Calculated properties

At the r²SCAN level, Rb2BeCo2O4 (P42/nnm) shows a spin polarisation of a current along its best direction of 0.0 %, a largest altermagnetic splitting of 0.00 eV, a mean altermagnetic splitting of 0.000 eV and a lead of the best altermagnetic order over the best other of -0.2 meV per magnetic atom.
At the r2SCAN+U level, Mn2SbO6 (P42/mnm) shows a spin polarisation of a current along its best direction of 0.0 %, a largest altermagnetic splitting of 0.00 eV, a mean altermagnetic splitting of 0.000 eV and a lead of the best altermagnetic order over the best other of -30.5 meV per magnetic atom.
According to r2SCAN+U, BeFeF5 (C2/c) has a spin polarisation of a current along its best direction of 0.0 %, a largest altermagnetic splitting of 0.00 eV, a mean altermagnetic splitting of 0.000 eV and a lead of the best altermagnetic order over the best other of -0.5 meV per magnetic atom.
According to r2SCAN+rVV10, Cs2AuNb2Cl5 (I4/mmm) has a spin polarisation of a current along its best direction of 0.0 %, a largest altermagnetic splitting of 0.00 eV, a mean altermagnetic splitting of 0.000 eV and a lead of the best altermagnetic order over the best other of -27.0 meV per magnetic atom.
At the r2SCAN+U level, FePdF6 (R-3) shows a spin polarisation of a current along its best direction of 0.0 %, a largest altermagnetic splitting of 0.00 eV and a mean altermagnetic splitting of 0.000 eV.
According to r2SCAN+U, Cr2Te4O11 (P21/c) has a spin polarisation of a current along its best direction of 0.0 %, a largest altermagnetic splitting of 0.00 eV, a mean altermagnetic splitting of 0.000 eV and a lead of the best altermagnetic order over the best other of -1.5 meV per magnetic atom.
According to r²SCAN, NaSr2OsO6 (P21/c) has a spin polarisation of a current along its best direction of 0.0 %, a largest altermagnetic splitting of 0.00 eV, a mean altermagnetic splitting of 0.000 eV and a lead of the best altermagnetic order over the best other of -18.3 meV per magnetic atom.
At the r²SCAN level, KReCl6 (P42/m) shows a spin polarisation of a current along its best direction of 0.0 %, a largest altermagnetic splitting of 0.00 eV, a mean altermagnetic splitting of 0.000 eV and a lead of the best altermagnetic order over the best other of -38.9 meV per magnetic atom.
According to r²SCAN, potassium hexafluorocuprate(III) (P21/c) has a spin polarisation of a current along its best direction of 0.0 %, a largest altermagnetic splitting of 0.00 eV, a mean altermagnetic splitting of 0.000 eV and a lead of the best altermagnetic order over the best other of -0.6 meV per magnetic atom.
At the r2SCAN+U+rVV10 level, cobalt orthosilicate (Fd-3m) shows a spin polarisation of a current along its best direction of 0.0 %, a largest altermagnetic splitting of 0.00 eV, a mean altermagnetic splitting of 0.000 eV and a lead of the best altermagnetic order over the best other of -12.4 meV per magnetic atom.
At the r2SCAN+U+rVV10 level, vanadium(III) chloride (P-1) shows a spin polarisation of a current along its best direction of 0.0 %, a largest altermagnetic splitting of 0.00 eV and a mean altermagnetic splitting of 0.000 eV.
According to r²SCAN, MnNbO4 (I41md) has a spin polarisation of a current along its best direction of 0.0 %, a largest altermagnetic splitting of 0.00 eV, a mean altermagnetic splitting of 0.000 eV and a lead of the best altermagnetic order over the best other of -43.6 meV per magnetic atom.